Computed values

Hf4ZrS9Te [No. 156], +1.5% uniaxial strain along [11-20]
functional: rVV10
remark: without LO-TO splitting
highest zone-center phonon: 325 cm⁻¹

Pt3Ni2Au [No. 123]
functional: EAM (force field)
remark: without LO-TO splitting
highest zone-center phonon: 236 cm⁻¹

ZnHgS2 [No. 31], +1.5% biaxial strain in the (001) plane
functional: PBEsol
remark: without LO-TO splitting
highest zone-center phonon: 314 cm⁻¹

Nb2Se5 [No. 43]
functional: r2SCAN
remark: doubtful: this method may have relaxed the cell to another structure than the given one; without LO-TO splitting
highest zone-center phonon: 371 cm⁻¹